GaAcF₆ (R3̄m, #166), point defect Fᵢ×, 24-atom simulation cell by PBEsol → net spin moment of the cell 1 μB, largest spin moment on one atom 0.370 μB
ReK₃C₄N₄O₂ (P1̄, #2), point defect Ga_C (site 1 of 2), substitution level 1/8 by WC → net spin moment of the cell 1 μB, largest spin moment on one atom 0.884 μB
Ru₂SrO₆ (P3̄1m, #162), point defect F_O, substitution level 1/18 by rev-vdW-DF2 → net spin moment of the cell 1.044 μB, largest spin moment on one atom 0.728 μB
AlGaSe₃, point defect Sn_Ga in a sheet, substitution level 1/6 by rev-vdW-DF2 → net spin moment of the cell 1 μB, largest spin moment on one atom 0.159 μB